Computed values

Ga₄Al₃P₃As₄ [R3m, No. 160], neutral V_As defect (site 3 of 4), simulation box of 42 atoms by PBEsol (remark: doubtful: it relaxed to a cell whose proportions differ from the given one's by over 8%) => total spin magnetic moment of the cell 0.778 Bohr magnetons, maximum local spin moment 0.067 Bohr magnetons
TaSn2SSe5 [P3m1], neutral S-on-Se antisite (site 2 of 5), 36-atom cell by r²SCAN+rVV10 => mean density of states in a window of roughly ±0.4 eV centred on E_F 0.234 states/eV per atom
intermetallic Mg₄PdAu₂(0001) surface [R3̄m, No. 166], t_film = 21.9 Å by HSEsol (remark: doubtful: it includes the strain energy of another functional's geometry) => specific surface energy 0.88 J m-2
WC-type niobium mononitride, Sc_Nb defect, 1/18 substitution by OFR2 => mean density of states in a window of roughly ±0.4 eV centred on E_F 0.286 states/eV per atom
tetragonal PbTiO3 [P4mm], Sb substituting for Pb, 1 in 8 by HSE06 (remark: doubtful) => calculated largest spacing between adjacent energy levels near the Fermi level 2.630 eV, total spin magnetic moment of the cell 0.999 Bohr magnetons
BeCdSn₂As₄ (beryllium cadmium tin arsenide) [I4̄, No. 82] by r²SCAN+rVV10 => hole effective mass m_h* harmonically averaged over directions 0.096 m_e
AgNCO [P2₁/m, No. 11], freestanding sheet, thickness 1 layer by HSE06+D3 => calculated minimum direct energy gap 5.127 eV
intermetallic Fe₃Co₄ [I4/mmm, No. 139] by r2SCAN => mean density of states in a window of roughly ±0.2 eV centred on E_F 0.361 states/eV per atom, spin polarization near the Fermi level -28.80 %, maximum local spin moment 2.962 Bohr magnetons
Rh2NiZn3 [P-3m1] by BEEF-vdW (remark: doubtful: it includes the strain energy of another functional's geometry) => E_f -0.34 eV per atom
Cr3Si-type Ti₃Pt, W_Pt defect, 1/8 substitution by r2SCAN => unit cell dimension a 5.031 Å, average of the 12 shortest interatomic distances from the doping site 2.816 Å, relative change in mean atomic volume 0.525 %
Y8BTe4S3 [R-3m] by optPBE-vdW => mean density of states in a window of roughly ±0.4 eV centred on E_F 0.344 states/eV per atom
BaHfSn₂O₇ (barium hafnium tin oxide) [C2, No. 5] by r2SCAN (remark: doubtful) => hole effective mass m_h* harmonically averaged over directions 3.966 m_e